Simulation summary

Q: What does HSE06 hybrid DFT give for the Ba-Pd-Li-Ga compound BaPdLiGa (space group R3m)?
A: The compression modulus is 40 GPa.

Task: estimate the PET-MAD-S 1.6 (machine-learned potential) result for RbBC (space group P63/mmc).
Answer: compression modulus 120 GPa

Q: What does HSE06 hybrid DFT give for the calcium zirconium oxide Ca2Zr3O8 (space group C2/m)?
A: The compression modulus is 121 GPa.

Q: What does SevenNet-0+D3(BJ) (machine-learned potential) give for GeInSbSe (space group P3m1)?
A: The compression modulus is 32 GPa.